{"formula": "tetragonal Mg₂ZnO₃", "sg": "No. 139", "xc": "PBEsol", "lattice parameter a [angstrom]": 2.996, "unit-cell parameter c [angstrom]": 12.68, "D_calc [g/cm^3]": 4.728, "mean distance to the closest neighbouring atom [angstrom]": 2.105, "shortest bond length from O to its first coordination sphere [angstrom]": 2.098, "largest O–ligand distance in the first coordination shell [angstrom]": 2.132}
{"formula": "Pb2ZrTiO6", "sg": "P4mm", "xc": "PBE", "remark": "doubtful: it includes the strain energy of another functional's geometry", "relative total energy (Pmm2 phase taken as zero) [meV per atom]": -6.83}
{"formula": "CdZnO2", "sg": "Cm", "case": "-4.5% biaxial strain in the (001) plane", "xc": "PBE", "strain energy Es [meV per atom]": 23.36, "average of the two in-plane principal stresses (tension taken as positive) [GPa]": -5.736}
{"formula": "TaVO4", "sg": "P-421m", "case": "spins alternating (100) planes", "xc": "LDA", "remark": "doubtful", "electronic density of states near the Fermi level (within about 0.4 eV) [states/eV per atom]": 0.559}
{"formula": "orthorhombic NiAuSn₈", "sg": "No. 21", "xc": "PBEsol", "electronic density of states near the Fermi level (within about 0.2 eV) [states/eV per atom]": 0.389}
{"formula": "monoclinic Ga₄SeTe₅", "sg": "No. 8", "case": "at 4 GPa", "xc": "rev-vdW-DF2", "electronic density of states near the Fermi level (within about 0.2 eV) [states/eV per atom]": 0.280}
{"formula": "trigonal GaB₂AsSb₂", "sg": "No. 156", "xc": "HSE06", "calculated electronic band gap [eV]": 0.00}
{"formula": "hexagonal Hf₃Al₃C₅", "sg": "No. 194", "case": "-1% isotropic strain within the (101̄0) plane", "xc": "PBE", "electronic density of states near the Fermi level (within about 0.4 eV) [states/eV per atom]": 0.083, "strain energy Es [meV per atom]": 3.411, "average of the two in-plane principal stresses (tension taken as positive) [GPa]": -4.595}